Calculated properties

crystal, symmetry, system, observed, theory, result
Cs2PdH6, "Fm-3m, #225", -, -, DFT (LDA), K0 16 GPa
ZnTiO3, Cmc21, -1.5% uniaxial strain along [010], unstrained ZnTiO3 (R-3): band gap 3.1 eV, DD-RSH-CAM, calculated electronic band gap 5.36 eV
Ga4AlAs3N2, "C2, #5", -, -, PET-OMat-S+D3(BJ) (machine-learned potential), formation energy from the elements -0.36 eV/atom
TiNi2, Fd-3m, -1.6% uniaxial strain along [001], -, PET-OMAD-S (machine-learned potential), ΔE vs. the undeformed cell 1.814 meV per atom; longitudinal stress in uniaxial tension (+) or compression (−) -2.954 GPa
HgP2, Pna21, -, -, DFT-PBEsol, K0 66 GPa
Al2ZrO5, "Cmcm, #63", -, -, sX-LDA, calculated minimum vertical band gap 6.476 eV
rock-salt ZrN, Fm-3m, -2.4% uniaxial strain along [001], "unstrained ZrN (rock-salt, Fm-3m): resistivity 13.6 μΩ cm (bulk, approximate)", DFT-PBEsol, bulk resistivity at room temperature 10.6 uOhm cm
LiHg2TlSeS3, "Cm, #8", -, -, DFT-r2SCAN, CBM effective mass 0.11 m_0
Al3BP4, "Pmm2, #25", -, -, DFT-HSE06, unit-cell edge length a 3.665 Å; lattice parameter b 7.434 Å; c-axis length 5.301 Å; crystal density 2.479 g/cm³; mean nearest-neighbour distance 2.182 Å
1T-TiTe2, P-3m1, -, -, PBEsol+DMFT, largest lasting magnetic moment of any d shell in the paramagnetic regime 0.099 μB; instantaneous d-shell moment (maximum over sites) 1.546 μB; quasiparticle mass renormalization 1.149
SnSi3GeO9, C2, -, -, HISS, average volume per atom 11.6 Å^3/atom
NbCo, "P2/m, #10", -, -, DFT-PBEsol, D(E) averaged from about 0.2 eV below to about 0.2 eV above EF 1.187 states/eV per atom
Mg2ScZn, "P4mm, #99", -, -, DFT-PBEsol, average volume per atom 20.1 Å^3/atom
InAl3N3Sb, "Pm, #6", -, -, PET-OMAD-S (machine-learned potential), Hill shear modulus 43.12 GPa; VRH Young's modulus 110.1 GPa; Voigt-Reuss-Hill Poisson ratio ν_VRH 0.276; polycrystalline longitudinal sound velocity 5.352 km s⁻¹; S-wave velocity of the polycrystalline material 2.976 km s⁻¹; Debye temperature from elastic wave velocities 397.2 K
Ca4N2ClI, R-3m, -, -, DFT-PBEsol, CBM effective mass 0.55 m_0
NbAu, "Cmme, #67", -, -, SG4, formation energy from the elements -0.14 eV/atom